Simulation summary

1. monoclinic ZrO2, vanadium substitutional on Zr, charge -2, spin 3/2, about C1 symmetry, nucleus: V with 6 O at 2.05 to 2.30 Å, part of the defect and with the most spin: HSE06 (remark: transition-metal guests' couplings missed their lab check; the orbital term is left out, and may be large) smallest-magnitude principal value of the ⁵¹V hyperfine tensor -135 MHz, principal ⁵¹V hyperfine coupling constant of intermediate magnitude -147 MHz, largest-magnitude principal value of the ⁵¹V hyperfine tensor -154 MHz, core part of the ⁵¹V Fermi-contact hyperfine constant A_FC -226 MHz
2. zinc blende Si0.5Ge0.5 (F-43m, No. 216), vanadium substitutional on Si, an ordered alloy, charge -1, spin 1, about Td symmetry, nucleus: V with 4 Ge at 2.47 Å, part of the defect and with the most spin: HSE06 (remark: transition-metal guests' couplings missed their lab check; the orbital term is left out, and may be large) smallest-magnitude principal value of the ⁵¹V hyperfine tensor -40.3 MHz, principal ⁵¹V hyperfine coupling constant of intermediate magnitude -40.3 MHz, largest-magnitude principal value of the ⁵¹V hyperfine tensor -40.3 MHz, core part of the ⁵¹V Fermi-contact hyperfine constant A_FC -279 MHz
3. 4H-SiC, vanadium substitutional on Si complexed with the H interstitial, 4H polytype, charge -1, spin 1/2, on the hexagonal site of Si, about Cs symmetry, nucleus: V with 1 H at 1.66 Å and 4 C at 1.97 to 2.07 Å, part of the defect and with the most spin: HSE06 (remark: transition-metal guests' couplings missed their lab check; a mean over unlike nuclei or directions; the orbital term is left out, and may be large) smallest-magnitude principal value of the ⁵¹V hyperfine tensor 16.0 MHz, principal ⁵¹V hyperfine coupling constant of intermediate magnitude 25.0 MHz, largest-magnitude principal value of the ⁵¹V hyperfine tensor -255 MHz, core part of the ⁵¹V Fermi-contact hyperfine constant A_FC -250 MHz